DFT results

Task: estimate the HSE06+BSE result for AgC2Rb in P42/mmc (lattice fixed to that of CsAgC2).
Answer: median energy of the optical transitions 4.928 eV

Task: estimate the PET-OMat-S+D3(BJ) (machine-learned potential) result for Br2La2Sn in R-3m.
Answer: volume 34.9 Å³ per atom

Task: estimate the r2SCAN meta-GGA result for Fe5MnPdPt in Amm2.
Answer: net magnetic moment 2.36 μB per atom

Q: What does HSE06 hybrid DFT give for Al5Ga3N8 in C222?
A: The lattice constant a is 5.800 Å, the lattice constant b is 8.217 Å, the lattice constant c is 5.801 Å, the density is 5.479 g/cm³, the mean distance to the nearest neighbour is 2.025 Å and the shortest distance from Ga to its first shell of neighbours is 2.046 Å.

Task: estimate the WC result for Mg5SeTe4 in I-4.
Answer: hole mass (harmonic mean over directions) 0.440 m_e

Task: estimate the HSE06+BSE result for BiLaO3 in P-3m1 (lattice fixed to that of YBiO3) (remark: doubtful).
Answer: binding energy of the lowest direct exciton 0.403 eV and refractive index at 589 nm with excitons 2.520

Task: estimate the DFT-LDA result for AgInSe2 in R-3m (+2% [11-20] uniaxial strain).
Answer: density of states within about 0.2 eV of the Fermi level 0.335 states/eV per atom and mean Fermi velocity 4.166 10⁵ m/s

Q: What does DFT (PBEsol) give for MnFePt2Ni4 in Pmm2 (-1.6% biaxial strain in the (001) plane)?
A: The longest distance from Ni to its first shell of neighbours is 2.672 Å and the strain normal to the (001) plane is 1.882 %.